Relaxed structures from a DFT study of S on O's site near the interface of amorphous SiO2 on monolayer MoS2

They can include metastable forms and reference structures, such as a clean host or a free molecule. Learned potentials proposed many of the starting structures, and made any amorphous part.

A periodic cell (H16Mo32O171S65Si82), relaxed in HSE06+D3(BJ):
366
Lattice="12.6898 10.9897 0 -12.6898 10.9897 0 0 0 22.2049" pbc="T T T"
S -0.795 2.788 1.528
S 2.373 2.796 1.534
S -5.555 5.524 1.534
S -2.376 5.533 1.535
S 0.794 5.54 1.542
S 3.961 5.533 1.546
S -7.14 8.279 1.531
S -3.961 8.287 1.534
S -0.802 8.275 1.548
S 5.547 8.278 1.545
S 8.722 8.283 1.535
S -11.903 11.032 1.534
S -8.732 11.033 1.528
S -5.557 11.03 1.53
S -2.381 11.021 1.531
S 0.788 11.026 1.541
S 3.956 11.028 1.536
S 7.128 11.027 1.531
S 10.306 11.021 1.525
S -7.138 13.779 1.534
S -3.966 13.771 1.531
S -0.795 13.774 1.527
S 2.373 13.78 1.531
S 5.55 13.775 1.531
S 8.723 13.77 1.528
S -5.556 16.517 1.542
S -2.378 16.52 1.534
S 0.793 16.526 1.531
S 3.961 16.518 1.533
S -0.805 19.264 1.536
S 2.388 8.277 1.581
S 2.384 19.269 1.56
Mo 0.79 1.871 3.068
Mo -3.964 4.61 3.066
Mo -0.796 4.619 3.069
Mo 2.376 4.619 3.083
Mo -5.545 7.362 3.061
Mo -2.387 7.362 3.076
Mo 0.783 7.362 3.088
Mo 3.969 7.355 3.091
Mo 7.143 7.363 3.071
Mo -10.315 10.122 3.074
Mo -7.145 10.118 3.066
Mo -3.974 10.109 3.068
Mo -0.799 10.11 3.077
Mo 2.375 10.123 3.086
Mo 5.544 10.118 3.075
Mo 8.715 10.108 3.065
Mo -8.728 12.864 3.064
Mo -5.553 12.859 3.07
Mo -2.381 12.856 3.067
Mo 0.791 12.861 3.07
Mo 3.962 12.864 3.066
Mo 7.136 12.859 3.068
Mo 10.307 12.855 3.064
Mo -7.143 15.604 3.078
Mo -3.963 15.6 3.071
Mo -0.795 15.61 3.064
Mo 2.376 15.608 3.073
Mo 5.547 15.604 3.07
Mo 3.967 18.345 3.071
Mo -2.387 18.351 3.071
Mo 0.784 18.352 3.074
Mo -0.799 21.099 3.067
S -0.795 2.79 4.588
S 2.376 2.781 4.61
S -5.549 5.53 4.601
S -2.387 5.526 4.605
S 0.782 5.528 4.621
S 3.965 5.523 4.624
S -7.13 8.273 4.585
S -3.975 8.278 4.607
S -0.806 8.28 4.62
S 2.376 8.284 4.623
S 5.562 8.278 4.604
S 8.721 8.28 4.608
S -11.905 11.032 4.61
S -8.731 11.044 4.598
S -5.559 11.028 4.606
S -2.395 11.02 4.595
S 0.784 11.037 4.618
S 3.961 11.048 4.608
S 7.135 11.031 4.608
S 10.296 11.017 4.588
S -7.141 13.77 4.61
S -3.963 13.769 4.609
S -0.793 13.786 4.587
S 2.377 13.776 4.608
S 5.55 13.774 4.607
S 8.726 13.769 4.606
S -5.547 16.518 4.609
S -2.382 16.518 4.603
S 0.785 16.522 4.611
S 3.964 16.518 4.611
S -0.801 19.269 4.609
S 2.377 19.272 4.607
H -7.785 8.886 6.696
H 4.873 8.93 6.756
O 11.095 12.323 7.102
O -1.562 12.386 7.1
H -0.831 6.661 7.245
H -0.835 17.716 7.23
O -8.047 9.614 7.265
O 4.589 9.633 7.345
H 10.749 11.506 7.467
H -1.885 11.558 7.461
O -1.701 3.92 7.664
H -2.449 8.289 7.727
O -1.697 14.967 7.678
H -2.496 19.355 7.731
O -1.623 6.598 7.782
O -2.98 9.099 7.77
O 9.656 9.169 7.787
O -1.62 17.651 7.777
O 0.631 2.638 7.877
O 0.636 13.72 7.922
Si -1.002 2.509 8.023
O -5.482 9.807 8.005
Si -0.994 13.56 8.04
O 7.149 9.867 8.055
Si -7.026 10.063 8.425
Si 5.607 10.101 8.499
Si -1.826 5.217 8.632
Si -1.828 16.274 8.629
Si -4.261 9.043 8.749
Si 8.381 9.1 8.776
O -7.348 11.609 8.754
O 5.261 11.638 8.843
O -9.587 13.017 8.827
O 3.093 13.144 8.897
O -4.647 7.525 9.141
O 7.997 7.576 9.149
Si 1.548 2.232 9.161
O -3.315 5.279 9.245
Si 1.535 13.316 9.219
O -3.32 16.34 9.225
O -7.218 14.117 9.395
O -6.022 5.361 9.521
Si -8.122 12.795 9.501
O 5.495 14.11 9.541
O -6.007 16.338 9.454
O -1.293 2.189 9.602
Si 4.523 12.835 9.608
O -1.298 13.209 9.611
O 0.9 0.833 9.732
O -0.648 5.073 9.725
Si -4.609 6.077 9.818
O -7.229 9.185 9.76
O 5.437 9.236 9.847
O 0.915 11.889 9.754
O -0.682 16.135 9.755
Si -4.632 17.103 9.792
O -3.965 9.807 10.139
O 4.128 5.202 10.196
O 8.69 9.858 10.165
Si -7.124 15.483 10.242
O 1.342 3.376 10.305
Si 5.558 15.507 10.334
O 4.095 16.168 10.282
O 1.689 5.963 10.437
O -1.511 10.725 10.402
Si -0.557 12.029 10.442
O 1.282 14.434 10.382
O 1.665 17.018 10.445
Si -0.553 1.023 10.451
O 11.155 10.73 10.463
Si 0.622 4.777 10.668
Si 0.579 15.854 10.712
O 3.605 7.668 10.793
O 3.64 18.649 10.818
Si 3.164 6.16 11.045
Si -8.151 8.945 11.039
Si 4.477 8.958 11.094
Si -3.003 10.687 11.05
Si 9.658 10.712 11.095
O -3.574 12.213 11.121
O -8.28 12.568 11.096
Si 3.132 17.169 11.086
O 9.102 12.243 11.198
O 4.292 12.593 11.194
O -9.179 10.169 11.263
O 3.439 10.174 11.329
O -4.526 6.048 11.436
O -4.572 17.051 11.41
O -6.823 15.319 11.833
O 5.869 15.397 11.925
O -0.225 1.448 11.978
O -2.076 5.929 11.958
O -0.275 12.404 11.989
O -2.134 16.976 11.991
Si -8.92 11.51 12.127
O 0.203 4.857 12.247
Si 3.679 11.507 12.214
O -3.53 14.652 12.165
O -3.507 3.67 12.295
O -7.16 8.801 12.315
O 0.169 15.986 12.289
Si -3.489 5.296 12.407
O 5.433 8.799 12.395
O -5.69 13.126 12.399
Si -4.07 13.138 12.354
Si 8.615 13.152 12.449
Si -3.538 16.271 12.362
O -0.007 7.484 12.547
O 6.995 13.19 12.492
O 0.777 21.049 12.512
O 3.201 5.848 12.645
O 0.718 10.015 12.57
O -2.97 10.096 12.563
O 9.675 10.089 12.595
O -10.308 12.121 12.664
O 3.081 16.887 12.689
O -0.173 18.606 12.743
Si -0.726 6.064 12.822
O 2.291 12.077 12.804
Si -11.831 11.643 12.876
Si 0.753 11.598 12.936
Si -0.813 17.132 12.899
Si -6.618 14.28 13.043
Si 6.106 14.372 13.14
O -7.9 11.085 13.313
Si 0.774 8.626 13.377
O 4.721 11.101 13.388
Si -6.884 9.838 13.529
Si 0.695 19.75 13.462
O 2.321 8.147 13.56
Si 5.744 9.856 13.587
O -5.372 10.362 13.569
O 7.258 10.38 13.564
O -3.599 12.351 13.706
O -8.008 13.767 13.704
O 2.192 19.166 13.708
Si -3.818 10.736 13.801
Si 8.815 10.709 13.833
O 9.062 12.324 13.785
O 4.736 13.876 13.848
O -3.715 5.708 13.944
O -3.806 16.572 13.914
Si 2.858 6.675 13.992
Si 2.754 17.686 14.056
O -5.798 14.893 14.31
O 0.447 0.872 14.411
O -1.172 6.04 14.382
O 0.211 11.809 14.43
O 6.969 15.027 14.354
O -1.282 17.002 14.445
O 1.665 5.979 14.864
O 4.189 6.814 14.91
O -7.171 9.08 14.911
O 4.131 17.803 14.907
O 0.064 20.269 14.873
O 5.515 9.112 14.989
O 1.601 16.967 14.962
Si -2.643 6.141 15.069
Si -2.783 17.04 15.066
O 9.301 10.081 15.216
O -3.316 10.17 15.208
Si -8.574 13.814 15.225
O 2.913 3.862 15.28
S -0.118 8.817 15.276
Si 4.201 13.999 15.375
O 2.843 14.828 15.381
O -3.379 18.466 15.525
O -3.182 7.57 15.586
Si 0.273 21.725 15.558
Si 0.368 10.813 15.69
O -9.114 12.378 15.711
Si -7.883 7.958 15.817
Si 4.819 7.953 15.864
Si -5.861 14.646 15.909
Si 1.848 4.825 15.99
O 3.915 12.558 16.02
Si 6.882 14.869 15.964
Si 1.832 15.842 16.107
O 1.902 10.897 16.165
O -7.412 14.325 16.238
O -2.579 5.112 16.313
Si 9.221 8.888 16.292
Si -3.419 8.994 16.303
O 5.303 14.758 16.297
O -2.752 16.011 16.308
O 0.561 3.925 16.438
O -11.067 10.724 16.435
O -4.968 13.363 16.368
O 7.633 13.507 16.444
O 11.74 11.201 16.459
O 3.655 8.648 16.747
O -9.025 8.692 16.694
O 0.566 14.97 16.654
O -5.122 5.091 16.792
O -0.584 11.348 16.837
O -5.303 15.906 16.768
O -6.776 7.384 16.865
O 5.929 7.381 16.913
Si -10.002 11.825 16.939
O -4.866 9.138 17.043
Si 2.828 11.902 17.009
O 7.849 9.105 17.147
O -2.178 19.897 17.244
O 2.421 5.482 17.359
O -2.252 9.16 17.385
O 2.485 16.537 17.421
Si -3.654 5.028 17.516
Si -3.838 15.933 17.504
O 9.614 12.175 17.557
O -2.898 12.251 17.567
O 1.923 2.044 17.679
Si 0.644 3.037 17.817
Si 11.16 11.835 17.816
O 1.933 13.009 17.762
Si -4.222 13.123 17.798
Si 8.433 13.222 17.834
Si -6.023 8.388 17.913
Si 6.654 8.377 17.99
O -9.033 11.062 17.974
Si 0.733 14.071 18.022
O -0.682 2.186 18.149
Si -8.832 9.461 18.107
O 3.62 11.013 18.088
Si -1.404 11.956 18.067
Si 3.827 9.413 18.166
O -3.587 3.632 18.319
O -3.735 14.57 18.36
O -3.541 17.183 18.45
O -3.346 6.241 18.508
O -7.248 9.299 18.515
O -0.615 13.313 18.488
O 5.411 9.264 18.58
H -5.822 11.775 18.64
O -0.037 19.527 18.736
Si -1.556 20.092 18.718
O -0.089 8.65 18.796
Si 2.04 5.298 18.939
Si -1.598 9.237 18.855
H 6.887 11.957 18.873
O -5.216 12.473 18.889
O 0.974 4.064 19.021
O 11.227 10.71 18.99
O 7.433 12.732 19.003
Si 2.222 16.353 19.025
O 2.675 8.828 19.129
O -9.976 8.892 19.088
O -5.267 7.782 19.202
O -1.481 10.823 19.233
O 1.222 15.076 19.191
O 7.387 7.798 19.308
O 1.356 6.616 19.531
H 4.229 15.484 19.482
H 3.916 4.273 19.595
Si 1.244 8.22 19.622
Si 1.307 19.243 19.612
Si -3.786 7.277 19.67
O 1.518 17.644 19.656
Si -3.809 18.227 19.655
O -2.604 19.323 19.701
O 3.369 5.025 19.817
O -2.631 8.415 19.807
O 3.623 16.151 19.803
O -3.894 6.582 21.113
O 0.951 8.744 21.113
O -3.817 17.53 21.101
O 0.963 19.864 21.055
H -4.696 6.121 21.365
H -4.601 17.063 21.396
H 1.632 8.621 21.782
H 1.616 19.763 21.755
